Simulation summary

Nb1 P2 Ta1 Ti4 in Amm2 by rev-vdW-DF2 (remark: doubtful: it includes the strain energy of another functional's geometry) → energy of mixing from Ti2TaP and Ti2NbP in the Cmcm structure 0.018 meV/atom